First-principles data

When interstitial O near the interface of monoclinic HfO2(001) on amorphous SiO2 (2.3 Å into the monoclinic HfO2 from interface 2, bonded to 3 Hf at charge 0, bonded to 3 Hf at charge -2) is calculated with HSE06 hybrid DFT (remark: one site in one model; a metastable level; the defect moves or rebonds away from this site; its depth differs with its charge; this method missed its lab check; includes rebonding), the vertical level above valence band of monoclinic HfO2 (charge -1 to -2) is 3.85 eV, the relaxation energy after the vertical transition (charge -1 to -2) is 1.87 eV, the vertical level above valence band of monoclinic HfO2 (charge -2 to -1) is 0.28 eV, the relaxation energy after the vertical transition (charge -2 to -1) is 1.70 eV and the mass-weighted displacement ΔQ between the charge states (-1/-2) is 9.8 amu^½ Å.